DFT results

[transition-state theory on optB88-vdW//r2SCAN+rVV10] clean ruthenium (0001) surface, reaction Ru(tmm)(CO)3 → C7H5O3Ru* + H* (by C-H scission; Ru(tmm)(CO)3 = tricarbonyl(trimethylenemethane)ruthenium) at a full inhibitor layer of 1,3-dimethylimidazol-2-ylidene (bound by IMe → C5H7N2* + ½ H2; 3.8 per nm²), less one molecule per cell,, 1.57 nm² supercell, gas pressure 10 Pa (remark: not checked against measurements; assumes that the H is carried off; from a constrained structure, not a true saddle; the top may be a constrained point on the way into the layer; with estimated vibrations): log10 of the net rate per site in s⁻¹, ignoring competing reactions (150 °C) = -3.4, log10 of the net rate per site in s⁻¹, ignoring competing reactions (250 °C) = -3.0, log10 of the net rate per site in s⁻¹, ignoring competing reactions (350 °C) = -2.7
[transition-state theory on rev-vdW-DF2//r2SCAN+rVV10] OH-terminated amorphous HfO2 (6.7 OH nm⁻²), reaction [C4H9S]* + Hf(OtBu)4 → OtBu* + [C4H9S]Hf(OtBu)3 (Hf(OtBu)4 = tetrakis(tert-butoxo)hafnium) at a full inhibitor layer of butanethiol (bound by BuSH + OH* → C4H9S* + H2O; 3.3 per nm²), less one molecule per cell,, 1.19 nm² supercell, gas pressure 10 Pa (remark: not checked against measurements; crowded by its periodic images; in the adsorbed product the ligand only bridges to the surface; no saddle was found; one patch of a glass that a learned potential made; the products lie above the transition state; with estimated vibrations): log10 of the net rate per site in s⁻¹, ignoring competing reactions (150 °C) = -11.5, log10 of the net rate per site in s⁻¹, ignoring competing reactions (250 °C) = -9.6, log10 of the net rate per site in s⁻¹, ignoring competing reactions (350 °C) = -9.0
[transition-state theory on optB88-vdW//r2SCAN+rVV10] bare TiN(100), reaction MoOF4 → MoOF3* + F* at a full inhibitor layer of butanethiol (bound by BuSH → C4H9S* + ½ H2; 5.6 per nm²), less one molecule per cell,, 1.78 nm² cell, gas at 10 Pa (remark: not checked against measurements; from a constrained structure, not a true saddle; the adsorbed precursor is ionized, so this holds only at about one per cell; the inhibitors move aside, over an unknown barrier; the product can fall back, so it assumes a further step that takes 1 s; the reference layer relaxed to a lower form; the top may be a constrained point on the way into the layer; with estimated vibrations): log10 of the net rate per site in s⁻¹, ignoring competing reactions (250 °C) = 3.9, log10 of the net rate per site in s⁻¹, ignoring competing reactions (400 °C) = 0.1, log10 of the net rate per site in s⁻¹, ignoring competing reactions (550 °C) = -2.5
[transition-state theory on rev-vdW-DF2//r2SCAN+rVV10] clean molybdenum (110) surface, reaction Ru(tmm)(CO)3 → Ru(tmm)(CO)2* + CO* (Ru(tmm)(CO)3 = tricarbonyl(trimethylenemethane)ruthenium) at a full inhibitor layer of acetic acid (bound by AcOH → C2H3O* + O* + ½ H2; 3.9 per nm²), less one molecule per cell,, 1.54 nm² supercell, gas pressure 10 Pa (remark: not checked against measurements; from a constrained structure, not a true saddle; the inhibitors move aside, over an unknown barrier; the top may be a constrained point on the way into the layer; with estimated vibrations): log10 of the net rate per site in s⁻¹, ignoring competing reactions (150 °C) = -12.4, log10 of the net rate per site in s⁻¹, ignoring competing reactions (250 °C) = -10.6, log10 of the net rate per site in s⁻¹, ignoring competing reactions (350 °C) = -9.4
[transition-state theory on ωB97M-V//r2SCAN+rVV10] OH-terminated amorphous SiO2 (4.1 OH nm⁻²), reaction [C5H13O2Si]* + Ru(tmm)(CO)3 → [C5H13O2Si]Ru(tmm)(CO)2* + CO (Ru(tmm)(CO)3 = tricarbonyl(trimethylenemethane)ruthenium) at a full inhibitor layer of trimethoxy(propyl)silane (bound by Si(nPr)(OMe)3 + H* → SiC5H13O2* + CH4O; 2.8 per nm²), less one molecule per cell,, 1.45 nm² supercell, gas pressure 10 Pa (remark: not checked against measurements; an unconfirmed saddle; one patch of a glass that a learned potential made; the slab has a lower form; with estimated vibrations): log10 of the net rate per site in s⁻¹, ignoring competing reactions (150 °C) = -15.4, log10 of the net rate per site in s⁻¹, ignoring competing reactions (250 °C) = -12.8, log10 of the net rate per site in s⁻¹, ignoring competing reactions (350 °C) = -11.0
[transition-state theory on rev-vdW-DF2//r2SCAN+rVV10] OH-terminated amorphous Al2O3 (7.2 OH nm⁻²), reaction [C6H13S]* + Mo(CO)6 → [C6H13S]Mo(CO)5* + CO at a full inhibitor layer of hexanethiol (bound by HexSH + OH* → C6H13S* + H2O; 4.5 per nm²), 1.11 nm² supercell, gas pressure 10 Pa (remark: not checked against measurements; from a constrained structure, not a true saddle; one patch of a glass that a learned potential made; the slab has a lower form; with estimated vibrations): log10 of the net rate per site in s⁻¹, ignoring competing reactions (150 °C) = -33.2, log10 of the net rate per site in s⁻¹, ignoring competing reactions (250 °C) = -26.9, log10 of the net rate per site in s⁻¹, ignoring competing reactions (350 °C) = -22.6
[transition-state theory on r2SCAN+rVV10] a-Si3N4 surface bearing 4.3 NH2 groups and 4.3 NH groups per nm², reaction N-H* + Ru(EtCp)2 → N-Ru(EtCp)* + EtCpH (Ru(EtCp)2 = bis(ethylcyclopentadienyl)ruthenium) at a full inhibitor layer of 2,2,6,6-tetramethyl-3,5-heptanedione (enol) (bound by Hthd + NH2* → C11H19O2* + NH3; 1.7 per nm²), less one molecule per cell,, 1.16 nm² supercell, gas pressure 10 Pa (remark: not checked against measurements; crowded by its periodic images; its edge-sharing tetrahedra may be unusually reactive; one patch of a glass that a learned potential made; the product can fall back, so it assumes a further step that takes 1 s; the reference layer relaxed to a lower form; the slab has a lower form; with estimated vibrations): log10 of the net rate per site in s⁻¹, ignoring competing reactions (150 °C) = -25.6, log10 of the net rate per site in s⁻¹, ignoring competing reactions (250 °C) = -20.6, log10 of the net rate per site in s⁻¹, ignoring competing reactions (350 °C) = -16.7
[transition-state theory on optB88-vdW//r2SCAN+rVV10] bare Cu(111), reaction PhSH → SPh* + H* (by S-H scission; PhSH = benzenethiol), 0.88 nm² cell, gas at 10 Pa (remark: r2SCAN+rVV10 missed its lab check on sticking probabilities; assumes that the H is carried off): log10 of the net rate per site in s⁻¹, ignoring competing reactions (150 °C) = 4.3, log10 of the net rate per site in s⁻¹, ignoring competing reactions (250 °C) = 3.8, log10 of the net rate per site in s⁻¹, ignoring competing reactions (350 °C) = 3.2, log10 of the net rate per site in s⁻¹, ignoring competing reactions (450 °C) = 2.8
[transition-state theory on r2SCAN+rVV10] bare W(110), reaction [C2H5S]* + Hf(NMe2)4 → NMe2* + [C2H5S]Hf(NMe2)3 (Hf(NMe2)4 = tetrakis(dimethylamido)hafnium) at a full inhibitor layer of ethanethiol (bound by EtSH → C2H5S* + ½ H2; 6.1 per nm²), less one molecule per cell,, 1.48 nm² cell, gas at 10 Pa (remark: not checked against measurements; from a constrained structure, not a true saddle; the final products' energy is unknown; with estimated vibrations): log10 of the net rate per site in s⁻¹, ignoring competing reactions (150 °C) = -21.8, log10 of the net rate per site in s⁻¹, ignoring competing reactions (250 °C) = -18.9, log10 of the net rate per site in s⁻¹, ignoring competing reactions (350 °C) = -17.0